{"formula": "Mn-Au-Ag compound MnAu₂Ag₆", "sg": "P1̄", "case": "-2% axial strain in the [100] direction", "xc": "GGA-PBEsol", "density of states within about 0.2 eV of the Fermi level [states/eV per atom]": 0.356, "spin polarisation near the Fermi level [%]": -19.74, "largest spin moment on one atom [μB]": 4.066, "uniaxial stress, positive in tension [GPa]": -1.088}
{"formula": "beryllium cadmium mercury sulfide (Be₃CdHg₃S₇)", "sg": "R3m", "xc": "HSE06", "theoretical band gap [eV]": 1.21}
{"formula": "V2MoSe6", "sg": "P1", "case": "P1 order", "xc": "r²SCAN", "density of states within about 0.4 eV of the Fermi level [states/eV per atom]": 0.432}
{"formula": "Ti-Ta-Ni-Al compound TiTa₂NiAl₈", "sg": "Pmm2", "xc": "TASK", "density of states within about 0.4 eV of the Fermi level [states/eV per atom]": 0.404}
{"formula": "barium chromium oxide (BaCrO₄)", "sg": "I4₁/a", "case": "-0.5% axial strain in the [100] direction", "xc": "TM", "mean electron mass [m_e]": 3.45}
{"formula": "SrAgTeCl", "sg": "P4/nmm", "xc": "PET-OMat-S (machine-learned potential)", "shear modulus (Hill average) [GPa]": 9.82, "Young's modulus (Hill average) [GPa]": 26.94, "elastic constant C11 [GPa]": 66.79, "elastic constant C12 [GPa]": 23.34, "elastic constant C13 [GPa]": 24.88, "elastic constant C33 [GPa]": 41.49}
{"formula": "Ti-Pt-Cu-Al compound Ti₂PtCuAl₂", "sg": "P6̄m2", "case": "-2.4% axial strain in the [11̄00] direction", "xc": "r²SCAN", "density of states within about 0.2 eV of the Fermi level [states/eV per atom]": 0.852, "energy relative to the unstrained cell [meV/atom]": 5.803, "uniaxial stress, positive in tension [GPa]": -5.009}
{"formula": "Mn-Rh-In compound MnRh₂In", "sg": "P4/mmm", "case": "under biaxial strain of +1% in the (001) plane", "xc": "SevenNet-0 (machine-learned potential)", "volume [Å³/atom]": 15.6}
{"formula": "La-Ru-Pb compound LaRuPb", "sg": "P4/nmm", "xc": "HSE06", "elastic constant C33 [GPa]": 97.08, "elastic constant C44 [GPa]": 11.37, "Poisson's ratio (Hill average)": 0.310}
{"formula": "FeGe₂F₆", "sg": "P1̄", "xc": "HSE06", "theoretical band gap [eV]": 3.36}
{"formula": "FeSiAl", "sg": "I4mm", "xc": "RPA@PBEsol", "remark": "doubtful: it includes the strain energy of another functional's geometry", "energy of formation [eV/atom]": -0.24}
{"formula": "RuRhCo6", "sg": "Pmm2", "case": "+2% biaxial strain in the (001) plane", "xc": "GGA-PBEsol", "volume [Å³/atom]": 11.5}